Simulation summary

formula; symmetry; case; method; E − Eβ-Sn [meV/atom]
bct elemental tin; No. 139; relaxed from Immm; GFN1-xTB (tight binding); -495.3